Calculated properties

- Zn₃BeTe₄ (space group R3m), shear strain of +6.75% between the [11̄00] and [0001] directions: r2SCAN (remark: without LO-TO splitting) highest Γ-point phonon frequency 462 cm⁻¹
- In₄CdP₄S (space group R3m): PET-OMAD-S (machine-learned potential) (remark: without LO-TO splitting) highest Γ-point phonon frequency 326 cm⁻¹
- Sn₂BaN₂ (space group R3̄m): vdW-DF2 (remark: doubtful: it relaxed to a cell whose proportions differ from the given one's by over 8%; without LO-TO splitting) highest Γ-point phonon frequency 434 cm⁻¹
- AlIn₂P₂As (space group I4̄m2), at 1 GPa: r2SCAN (remark: without LO-TO splitting) highest Γ-point phonon frequency 405 cm⁻¹
- MoNbCN (space group R3m): PBEsol (remark: without LO-TO splitting) highest Γ-point phonon frequency 715 cm⁻¹
- Ga₃In₄N₂As₅ (space group R3m): PET-OMAD-S (machine-learned potential) (remark: without LO-TO splitting) highest Γ-point phonon frequency 514 cm⁻¹
- GaHf₂C (space group R3m): PBEsol (remark: without LO-TO splitting) highest Γ-point phonon frequency 616 cm⁻¹
- CdHg4SeTe4 (space group R3m), +1.5% biaxial strain in the (11-20) plane: PBEsol (remark: without LO-TO splitting) highest Γ-point phonon frequency 171 cm⁻¹
- Ni₂ZrMg (space group P4/mmm): SevenNet-l3i5 (machine-learned potential) (remark: without LO-TO splitting) highest Γ-point phonon frequency 272 cm⁻¹
- GaInTe (space group P3m1), -2% axial strain in the [0001] direction: PET-OMAD-S (machine-learned potential) (remark: without LO-TO splitting) highest Γ-point phonon frequency 134 cm⁻¹
- NS2O (space group P-1), at 6 GPa: PET-OMAD-S+D3(BJ) (machine-learned potential) (remark: without LO-TO splitting) highest Γ-point phonon frequency 1125 cm⁻¹
- BaAuIn2Ge (space group I4mm): HSE06 (remark: without LO-TO splitting) highest Γ-point phonon frequency 180 cm⁻¹